cubic C1 Ta1 in Fm-3m, niobium interstitial defect by PBEsol on r2SCAN geometries (remark: not checked against measurements) => solution energy of Nb relative to bulk Nb 11.87 eV
a-In–Ga–Zn–O with cation ratio In:Ga:Zn = 4:2:3, 17 O atoms (those within 4 Å of the defect) at an O vacancy holding one H (charge -1; as H on metal; the missing O was bonded to 2 In and 1 Ga; nearest metals In at 1.8 Å, In at 1.8 Å, Ga at 2.1 Å, In at 3.1 Å and Ga at 3.2 Å) by r²SCAN (remark: not checked against measurements; a learned potential made the glass; it may ionize in a larger cell; metals trap two of the electrons, and in HSE06 such forms are almost never as stable as charge +1; without the cell's charged background, about 0.2 eV higher per unit of positive charge) => mean initial-state ΔEB(O 1s) relative to the same atoms with no defect -0.03 eV
(CH3)2NNH2* → N(CH3)2* + NH2* on C6H6-precovered Mo(110) (1.7 C6H6/nm²), cell cross-section 1.75 nm^2 by RPBE//rev-vdW-DF2 (remark: the clean surface's cell may differ in width) => ΔΔE_TS (covered − clean, each vs. gas phase) 0.52 eV
BAs (space group F-43m) doped with 5.7×10²⁰ cm⁻³ Zn occupying 1.56% of the B sublattice, periodic neutral impurities, r2SCAN lattice of the undoped host, spin-orbit coupling neglected by LAK on r2SCAN geometries (remark: the same calculation in HSE06 missed its lab check; the mass is rough, as the band is strongly mixed) => hole conductivity effective mass 0.385 m₀, unscreened plasma frequency 1.43 eV
Si(100)-(2×1):H,NH2 (one of each per dimer, NH2 at the same end of every dimer in a row), band of the rock of NH2 bonded to Si (2 modes per cell) at the reacting site before the step N-H* + Hf(NEtMe)4 → N-Hf(NEtMe)3* + HNEtMe, supercell cross-section 1.2 nm² by rev-vdW-DF2 (remark: not checked against measurements) => IR intensity per cell with the field normal to the surface 0.2 km/mol
cubic BN, carbon incorporated on the boron sublattice neighboring beryllium incorporated on the boron sublattice, lowest formation energy configuration for each q by HSE06 (remark: the pair may not be bound; not checked against measurements) => hydrostatic strain-induced shift in formation energy for charge state q = -2 at ΔV/V = +1.5%, with EF at the valence band maximum -251 meV, strain-induced shift in formation energy for the lowest-energy defect orientation, uniaxial stress along [110], -1% strain, q = -2, EF = E_VBM -85 meV, strain-induced shift in formation energy for the lowest-energy defect orientation, uniaxial stress along [110], +1% strain, q = -2, EF = E_VBM -298 meV
bare β-Si3N4(0001), surface Si atom (bonded to 3 N, and to O of the adsorbate; 0.3 Å below the adsorbate-free surface's top heavy atom; Si-N 1.70 to 1.77 Å, Si-adsorbate O 1.69 Å) beside intact adsorbed CoCp(CO)2, coverage 0.67 per nm² by r2SCAN on r2SCAN+rVV10 geometries (remark: the surface is metastable, as it has a lower form) => Bader effective charge of silicon in the ground state 3.07 e, q_Bader(Si) with the core hole (hole charge included) 2.99 e
cubic ZnS, sulfur-site vacancy neighboring sodium incorporated on the zinc sublattice, lowest formation energy configuration for each q by r²SCAN (remark: not checked against measurements) => ΔV_rel (q = -1, EF = EV) -15.5 Å³, relaxation volume of the defect with charge -1, electron chemical potential at the CBM -24.9 Å³, biaxial strain coefficient of the formation energy ((001) plane, tensile strain positive) in charge state -1, Fermi energy at the valence-band maximum 61 meV/%, dE_f/dε for uniaxial stress ∥ [110] (ε > 0 in tension, q = -1, EF = E_VBM, min. over orientations) 9 meV/%, maximum strain derivative of the defect formation energy over orientations, uniaxial tension along [110], charge state -1, Fermi level at the VBM 54 meV/%
α-cristobalite SiO2(101) slab bearing 4.9 single silanols (≡Si-OH) per square nanometer of surface, band of the bend of CH bonded to two C and Ru (the 6th highest in wavenumber of 8 such; one mode per cell) at the reacting site after the step Ru(chd)(CO)3 → Ru(chd)(CO)2* + CO (chd = 1,3-cyclohexadiene), supercell cross-section 1.6 nm² by PBEsol (remark: not checked against measurements; the product may have lower forms) => IR intensity per cell with the field normal to the surface 0.4 km/mol
hexagonal GaN, mercury incorporated on the gallium sublattice, charge 0, spin 1/2, about Cs symmetry, nucleus: Hg with 4 N at 2.17 to 2.32 Å, part of the defect, 2.32 Å from the atom with the most spin by DD-PBE0 on HSE06 geometries (remark: the isotropic part lacks core polarization) => ¹⁹⁹Hg isotropic hyperfine coupling constant A_iso -1107 MHz, anisotropic ¹⁹⁹Hg hyperfine constant b (A∥ = a + 2b) 103 MHz
[V(H2PO4)(OH)(H2O)4]⁺ in aqueous solution, octahedral, triplet, ligand bound by 1 phosphoryl O, protonated at phosphoryl O ×2; ligand, in any protonation state: phosphate by ωB97M-V/SMD//B3LYP-D4 with no outer waters => net atomic charge of vanadium from intrinsic atomic orbitals 1.46 e, IAO charge on the H2PO4 ligand -0.60 e, ⟨q_IAO⟩ of the H₂O ligands 0.15 e, intrinsic atomic orbital (IAO) charge of the hydroxo ligand -0.45 e, intrinsic atomic orbital (IAO) charge of the most positive hydrogen 0.445 e, spin population at the V center 1.99
bare RuAl(110), ordered monolayer of the phosphonic acid C12H24F3O3P (R-PO(OH)2 → RPO3H* + ½ H2, R = 12,12,12-trifluorododecyl), 3.99 molecules per nm², 1 per cell by rev-vdW-DF2 (remark: not checked against measurements; r2SCAN+rVV10's magnetism here may be an artefact) => monolayer formation energy per molecule from the uncoated substrate and the vapor (negative values favorable) -2.82 eV, reaction energy per unit area relative to the uncoated surface and gas-phase molecules (negative = favorable) -11.2 eV/nm², substrate workfunction (WF) before SAM deposition 4.97 eV
wurtzite AlN in P63mc, Be on Al's site next to a vacancy of Al, charge -1, spin 3/2, about Cs symmetry, nucleus: Al with 4 N at 1.87 to 1.89 Å, 5.02 Å from the atom with the most spin by HSE06 (remark: a state with opposed spins is lower; the ground state is unsure; the isotropic part lacks core polarization) => ²⁷Al isotropic hyperfine coupling constant -8.18 MHz, b(²⁷Al) = (A∥ − A_iso)/2 0.43 MHz
diffusion of the Mo self-interstitial along the coincidence interface of tetragonal MoSi2(110) with Ta-terminated WC-type TaN(0001), matched at 4:9 surface cells, rotated by 0.1°, TaN strained by 2.8% and 2.5% by PBEsol (remark: the same calculation in r2SCAN missed its lab check; an idealized interface; may depend on the cell's width; the defect's lowest form includes an antisite, and might come apart) => segregation energy relative to the same defect in bulk MoSi2 (negative = favourable) -3.54 eV
vitreous LaAlO3, one Ar atom, at rest in the deepest energy well of a single cell, centered 2.21 Å from the closest atom of the undisturbed matrix, with a closest contact of 2.76 Å between Ar and O by r2SCAN+rVV10 (remark: a learned potential made the glass; bonds of the glass change) => highest harmonic vibrational wavenumber of the guest in the rigid glass 190 cm-1, 2nd highest harmonic normal-mode frequency of the gas species with the glass network fixed 170 cm-1, 3rd highest harmonic vibrational wavenumber of the guest in the rigid glass 160 cm-1
hydroxylated (0001) surface of wurtzite ZnO with 5.6 bridging OH groups per nm², I atom (in I3Sn; bonded to Sn, and to Zn of the surface; one of 2 alike) of the adsorbed product of the step O-H* + SnI4 → O-SnI3* + HI, adsorption density 0.92 nm⁻² by PBEsol ΔSCF on r2SCAN+rVV10 geometries (remark: its lab check passed, but had no case like this; the slab has an unscreened polarization field; the slab's own field lowers the top's lines by roughly 0.2 eV against the substrate's; the product may have lower forms) => binding energy Eb of the iodine 3d5/2 level with respect to the vacuum level of the surface without adsorbates (calibrated to one measured line) 622.99 eV